DFT results

| formula | space group | case | method | remark | result |
|---|---|---|---|---|---|
| U2Ru2Sn | P4/mbm | - | r2SCAN+SOC | - | DOS within ~0.2 eV of EF 1.770 states/eV per atom |
| Be4B | P4/nmm | neutral beryllium vacancy (11-fold site), 40-atom cell, B-rich | LDA | doubtful | formation energy 1.07 eV |
| Fe2Pd8Ag | C2/m | - | PBEsol | - | a-axis length 13.79 angstrom; cell parameter along the b axis 3.875 angstrom; c 6.162 angstrom; density ρ 11.27 g/cc; mean nearest-neighbour (NN) spacing 2.632 angstrom; interaxial angle β in the conventional cell 106.5 degrees |
| CaIrO3 | Pnma | - | LDA | - | DOS within ~0.4 eV of EF 0.593 states/eV per atom |